When a nearest-neighbor $\mathrm{v_{Al}}$–$\mathrm{Si_{Al}}$ pair in wurtzite AlN (charge -1, spin 1/2, about C1 symmetry, nucleus: N with 4 Al at 1.89 to 1.90 Å, 2.9 Å from the atom with the most spin) is calculated with DFT-HSE06, the isotropic ¹⁴N hyperfine coupling a is 4.24 MHz, the axial ¹⁴N hyperfine coupling b (A∥ = a + 2b) is 1.92 MHz, the quadrupole coupling eQVzz/h of ¹⁴N is 0.07 MHz, the net spin on the atom (in its Voronoi cell) is 0.033 electrons, the net s spin on the atom (in its PAW sphere) is 0.002 electrons and the net p spin on the atom (in its PAW sphere) is 0.024 electrons.

We ran DFT-HSE06 on a nearest-neighbor $\mathrm{N_{O}}$–$\mathrm{Al_{Si}}$ pair in sinoite (Si$_2$N$_2$O) (charge 0, spin 1, about C1 symmetry, nucleus: N with 3 Si at 1.70 to 1.73 Å, 2.71 Å from the atom with the most spin) and found that its isotropic ¹⁴N hyperfine coupling a is 3.35 MHz, its axial ¹⁴N hyperfine coupling b (A∥ = a + 2b) is 1.62 MHz, its quadrupole coupling eQVzz/h of ¹⁴N is -1.93 MHz, its field-gradient asymmetry η is 0.08, its net spin on the atom (in its Voronoi cell) is 0.055 electrons and its net s spin on the atom (in its PAW sphere) is 0.003 electrons.